According to LDA, LiSrZnF6 in P312 has an average DOS within approximately ±0.2 eV of the Fermi level of 1.031 states/eV per atom.
According to HSE06, the (10-10) facet of TiCoAl in P6_3/mmc (7.2 Å thick film) has an average DOS within approximately ±0.2 eV of the Fermi level of 0.325 states/eV per atom.
According to PBEsol, the (110) facet of VMo in Pm-3m (10.7 Å thick film) has an average DOS within approximately ±0.2 eV of the Fermi level of 0.905 states/eV per atom.
At the PBEsol level, the (001) facet of V2Ru in Cmcm (10.5 Å thick film) shows an average DOS within approximately ±0.2 eV of the Fermi level of 1.051 states/eV per atom.
According to r²SCAN+rVV10, CeOsSi3 in I4mm has an average DOS within approximately ±0.2 eV of the Fermi level of 0.659 states/eV per atom.
According to HSEsol, the (001) facet of CaNiIn2 in Cmcm (7.5 Å thick film) (remark: doubtful) has an average DOS within approximately ±0.2 eV of the Fermi level of 0.515 states/eV per atom.
According to PBEsol, the (100) surface of LaAuAl in Imm2 (4.6 Å film) has an average DOS within approximately ±0.2 eV of the Fermi level of 0.885 states/eV per atom.
At the r²SCAN+D3(BJ) level, a two-dimensional crystal of Pd5SnSe2 in I4/mmm (2-layer) shows an average DOS within approximately ±0.2 eV of the Fermi level of 0.448 states/eV per atom.
At the HSE06 level, the (100) facet of W2Al5 in P4/mbm (13.7 Å thick film) (remark: doubtful) shows an average DOS within approximately ±0.2 eV of the Fermi level of 0.392 states/eV per atom.
At the WC level, AuCu5 in Cmmm shows an average DOS within approximately ±0.2 eV of the Fermi level of 0.299 states/eV per atom.
According to HISS, the (001) facet of AuSn2 in C2/c (10.7 Å thick film) (remark: doubtful) has an average DOS within approximately ±0.2 eV of the Fermi level of 0.415 states/eV per atom.
According to BEEF-vdW, the (100) facet of In4SnTe5 in I4/mmm (8.8 Å thick film) has an average DOS within approximately ±0.2 eV of the Fermi level of 0.475 states/eV per atom.